Calculated properties

Task: estimate the HSE06 result for InGeSe₃ (space group P3̄1m, no. 162).
Answer: computed band-gap energy 1.40 eV

Task: estimate the r2SCAN result for ZrCuSiAs-type LaZnAsO (space group P4/nmm, no. 129) (temperature: 300).
Answer: lattice thermal conductivity along the c axis at 300 K (BTE, r2SCAN) 3.14 W/(m·K)

Q: What does Eliashberg theory (on r2SCAN's linear response, with PBEsol's spin-orbit correction) give for La₂PtGe (space group P2₁/m, no. 11)?
A: The linear specific heat coefficient γel (r2SCAN, incl. any SOC correction) is 3.73 mJ/(mol K²), the Tc (anisotropic Eliashberg, r2SCAN, any SOC correction included) is 0.0 K, the r2SCAN electron-phonon coupling constant λ including any spin-orbit correction is 0.28, the isotropic Eliashberg Tc (r2SCAN, SOC-corrected where applicable) is 0.0 K, the λ⟨ω²⟩ is 40.7 meV² and the logarithmic average phonon frequency ω_log in r2SCAN, including any spin-orbit correction is 10.2 meV.

Task: estimate the r2SCAN result for NaYW₂O₈ (space group I4̄, no. 82).
Answer: magnetic moment 0.00 μB/atom

Q: What does r2SCAN give for Lu₃Pt₄ (space group R3̄, no. 148)?
A: The magnetic moment is 0.00 μB/atom.

Task: estimate the r2SCAN+DMFT at 600 K with a fixed double counting result for Zr₂MnFe₃ (space group R3̄m, no. 166).
Answer: DMFT-calculated visible light transmission (VLT) through a 10 nm metal layer 14 %, paramagnetic gap from the DMFT optics calculation 0.0 eV, optical spectral weight ratio SW_DMFT/SW_band (0.5 eV cutoff) 94 %, DMFT absorption coefficient at 5000 nm 27.7 per μm, DMFT reflectance at 5000 nm 84 % and solar absorptance αs of a planar surface (DMFT) 33.3 %

Task: estimate the derived from AMSET without the carriers' screening of phonons (r2SCAN's bands fitted to HSE06's, with spin-orbit coupling), and from the phonons' Boltzmann equation (r2SCAN+rVV10) result for ordered CdTe₀.₅Se₀.₅ (space group R3m, no. 160).
Answer: peak n-type ZT at 900 K with the lattice thermal conductivity scaled from 300 K 0.418

Q: What does r2SCAN give for BaSrLuBiO₆ (space group Pc, no. 7)?
A: The ε∞ is 4.51, the lowest optical phonon frequency ω_opt(Γ) is 71 1/cm and the ω_max(Γ) with LO–TO splitting is 675 1/cm.

Q: What does r2SCAN+rVV10 give for a (101) slab of P₄O₇S (space group P1̄, no. 2)?
A: The surface energy σ is 0.14 J m-2.

Q: What does r2SCAN give for the (10-1) surface of Li3Ba2NbN4 (space group C2/c)?
A: The surface energy σ is 0.63 J m-2.

Q: What does HSE06, of the electrons alone, at long wavelengths give for PbDy₂Te₄ (space group P2/m, no. 10)?
A: The refractive index anisotropy (Δn) is 0.112 and the optical index n is 2.993.

Task: estimate the r2SCAN result for FeCo₇ (space group Im3̄m, no. 229).
Answer: degree of cancellation of the positive thermal expansivity contribution by negative-γ phonon modes at T = 300 K (r2SCAN meta-GGA) 0.00 % and orientationally averaged coefficient of linear thermal expansion αL at 300 K from fully quasiharmonic r²SCAN calculations 8.1 ×10⁻⁶ K⁻¹

Q: What does r2SCAN give for ordered Mg₀.₅Hg₀.₅O (space group R3̄m, no. 166)?
A: The B0 is 107 GPa.

Q: What does r2SCAN give for ordered Sc₀.₂₅Al₀.₇₅N (space group Cm, no. 8)?
A: The computed minimum direct energy gap is 4.41 eV.

Q: What does r2SCAN with the gap of HSE06, with independent particles give for Cs₂Li₂TiO₄ (space group P1̄, no. 2)?
A: The extinction coefficient k of the film at 532 nm is 0.00 and the real part of the film's complex refractive index at 532 nm is 1.83.

Task: estimate the revTPSS result for La₄Sb₂Te (space group I4/mmm, no. 139).
Answer: magnetic moment 0.00 μB/atom

Task: estimate the r2SCAN result for a (001) slab of Hf₂Ni₃As₃ (space group Pnma, no. 62) (treated as non-magnetic).
Answer: surface energy σ 1.20 J m-2

Q: What does r2SCAN+rVV10 give for a (001) slab of ordered GeTe₀.₅Se₀.₅ (space group Pm, no. 6)?
A: The surface energy σ is 0.33 J m-2.

Q: What does r2SCAN give for Sc₃PdAl₃Si₂ (space group P6̄2m, no. 189)?
A: The r2SCAN London penetration depth λL in the clean limit, including any SOC correction is 74 nm, the clean-limit coherence length (r2SCAN, with any SOC correction) is 867 nm, the electron–phonon coupling constant times mean square phonon energy (r2SCAN, including any spin–orbit correction) is 327 meV² and the logarithmic average phonon frequency ω_log in r2SCAN, including any spin-orbit correction is 24.5 meV.

Q: What does r2SCAN give for Pr₂Ir₃Si₅ (space group Ibam, no. 72)?
A: The E_form is -1.01 eV per atom.

Task: estimate the r2SCAN with the gap of HSE06, with independent particles result for SrLa2O4 (space group Fd-3m).
Answer: extinction coefficient k of the film at 193 nm 0.54 and real part of the film's complex refractive index at 193 nm 2.48

Q: What does r2SCAN give for the (101) surface of Ca4Hg3Bi (space group I4/mmm)?
A: The E_vac − EF is 2.94 eV.

Q: What does r2SCAN+rVV10 give for rubidium difluoroiodate (RbIO₂F₂) (space group Pca2₁, no. 29)?
A: The mean atomic volume is 18.2 A^3/atom.

Q: What does r2SCAN give for Mn3O5(OH) (space group Cm)?
A: The E_form is -1.88 eV per atom.